First-principles data

* chlorinated m-HfO<sub>2</sub>(-111) with 9.2 Cl/nm², reaction Hf* + 4 Cl* + CO(g) → Hf vacancy + HfCl4(CO)(g) at a top Hf atom (originally bonded to 4 O and 3 Cl), 1.31 nm² slab cell: rev-vdW-DF2//r2SCAN+rVV10 (remark: not checked against measurements; includes the strain of a crowded layer; may include a rearrangement of the surface) overall reaction energy per atom removed 0.51 eV
* bare Ag(111) substrate, ordered monolayer of the thiol C6H5F9S (R-SH → RS* + ½ H2, R = 1H,1H,2H,2H-perfluorohexyl), areal density 2.78 nm⁻², 1-molecule supercell: r2SCAN+rVV10 on rev-vdW-DF2 geometries (remark: not checked against measurements) substrate work function before coating 4.53 eV
* a-SiCN:H (39 at.% H, Si<sub>36</sub>N<sub>22</sub>C<sub>28</sub>H<sub>54</sub>), reaction Si-H + NH3 → Si-NH2 + H2 of one molecule with one Si-H bond, at one 1.49 Å bond picked for a low product, with the attacked Si bonded to 1 H, 2 N and 1 C, and the leaving H to 1 Si, at the transition state: r2SCAN+rVV10 (remark: the glass is a bond-switching model; other bonds change too) imaginary frequency (rest of the glass fixed) 466 cm^-1, distance between the attacked Si and the leaving H 2.50 Å, r(Si_attacked–N_molecule) 1.83 Å, separation of the migrating hydrogen from the molecule-derived nitrogen 1.19 Å, leaving-H to transferred-H distance 1.13 Å
* LuPd<sub>2</sub>Ge (Pnma, orthorhombic), DFT structure at the r2SCAN level, a axis longest and c shortest: LAK ballistic conductance per unit area across the (111) plane 0.224 ×10¹⁵ S/m²
* Tl-doped Si (Fd-3m, 7.7×10²⁰ cm⁻³, 1.56 at.% substitutional Tl), periodic neutral impurities, r2SCAN lattice of the undoped host, spin-orbit coupling neglected: HSE06 on r2SCAN geometries (remark: not checked against measurements) shift of the lowest VBM sublevel (doped − undoped) -0.611 eV, weight of the lowest split VBM level in the spectral function 20 %, doping shift ΔE<sub>v</sub> of the second-lowest-energy component of the split VB edge 0.268 eV, SW of the 2nd-lowest VBM sublevel 78 %
* non-crystalline In-Zn oxide of metal composition In:Zn = 2:1, O atom (bonded to 2 In and 2 Zn; 2.74 Å from the defect) at interstitial H (charge +1; as a hydroxyl; nearest metals Zn at 2.3 Å, In at 2.6 Å, In at 2.6 Å, Zn at 2.6 Å and In at 2.9 Å): LAK on r2SCAN geometries (remark: such values missed their lab check; a learned potential made the glass) ¹⁷O C_Q 1.40 MHz
* second transition state (TS2) on the pathway in which HF<sub>2</sub>⁻ attacks Si(OH)<sub>3</sub>-OSi(OH)<sub>3</sub> (a cluster representing SiO<sub>2</sub>) in water and breaks its Si–O bond, 4 further explicit waters, etchant at 1 mol/L, associative path; at this point: Si-O breaks and H transfer: B3LYP-D4/C-PCM Si–O(leaving group) distance 1.926 Å, absolute value of the imaginary frequency 230 cm^-1
* tetragonal P42/nmc phase of ZrO<sub>2</sub> with La (6.25% of cation sites) and Ce (3.12% of cation sites), charge-balanced by vacancies on 1.56% of the O sublattice, σ = 0, single SQS configuration, Zr<sub>29</sub>La<sub>2</sub>CeO<sub>63</sub>: LDA (remark: not checked against measurements) smallest pseudocubic lattice constant 5.079 Å, intermediate pseudocubic lattice constant 5.096 Å, longest pseudocubic axis 5.127 Å
* clean copper (111) surface, reaction HfCp2Cl2 → C10H9Cl2Hf* + H* (by C-H scission; HfCp2Cl2 = dichlorobis(cyclopentadienyl)hafnium), at a gas pressure of 10 Pa, in a 0.88 nm² simulation cell: transition-state theory on r2SCAN+rVV10 (remark: this method missed its lab check on sticking probabilities) Arrhenius activation energy at 250 °C, relative to the adsorbed state 0.93 eV, log10 of the forward prefactor in s⁻¹ at 250 °C, with the adsorbed state as the initial state 12.1, lg(k/s⁻¹) for the reaction starting from the adsorbed state, 250 °C 3.1, log10 of the back-reaction rate constant in s⁻¹ at 250 °C 4.1, log10 of the reaction probability at 250 °C -5.4
* amorphous Al<sub>2</sub>O<sub>3</sub> surface with an OH density of 7.2 nm⁻², reaction O-H* + Mo(MeCp)(CO)2(NO) → O-Mo(CO)2(NO)* + MeCpH (Mo(MeCp)(CO)2(NO) = dicarbonyl(methylcyclopentadienyl)(nitrosyl)molybdenum) at a full inhibitor layer of bis(dimethylamino)dimethylsilane (bound by SiMe2(NMe2)2 + H* → SiC4H12N* + C2H7N; 1.8 per nm²), less one molecule per cell,, at a gas pressure of 10 Pa, in a 1.11 nm² simulation cell: transition-state theory on optB88-vdW//r2SCAN+rVV10 (remark: not checked against measurements; one patch of a glass that a learned potential made; the slab has a lower form; with estimated vibrations) log10 of the net rate per site in s⁻¹ at 150 °C, ignoring competing reactions -5.1, log10 of the net rate per site in s⁻¹ at 250 °C, ignoring competing reactions -4.6, log10 of the net rate per site in s⁻¹ at 350 °C, ignoring competing reactions -4.2
* non-crystalline In-Ga oxide of metal composition In:Ga = 1:1, O atom (bonded to 3 In; 3.65 Å from the defect) at interstitial H (charge +1; as a hydroxyl; nearest metals Ga at 2.4 Å, Ga at 2.5 Å, In at 2.5 Å, In at 2.6 Å and Ga at 3.1 Å): r²SCAN (remark: not checked against measurements; a learned potential made the glass; without the cell's charged background, about 0.2 eV higher per unit of positive charge; with the core hole its sign may differ) initial-state oxygen 1s core-electron binding energy minus its mean value in the film without defects -0.22 eV, change in the atom's initial-state O 1s binding energy on introducing the defect 0.27 eV
* diffusion of the Si self-interstitial along the (112)[1-10] symmetric tilt grain boundary in C11b WSi2: r²SCAN (remark: not checked against measurements) segregation energy of the defect from the WSi<sub>2</sub> lattice interior (negative = trapped at the boundary) -4.91 eV